Simulation summary

With r2SCANh, we obtain for strontium tellurate [Pbcn] an electronic part of the relative permittivity (ε_el) of 3.01, a frequency of the lowest-lying optic mode at the zone centre of 46 cm^-1 and a maximum zone-center phonon frequency with LO-TO splitting of 812 cm^-1. Calculations on Al2Ca3O12Si3 garnet with DFT (r2SCAN) yield an electronic part of the relative permittivity (ε_el) of 3.05, a lowest optic-mode frequency ω_opt,min of 153 cm^-1, a maximum zone-center phonon frequency with LO-TO splitting of 1008 cm^-1 and a reciprocal effective permittivity for polarons (1/ε∞ − 1/ε0) of 0.2119.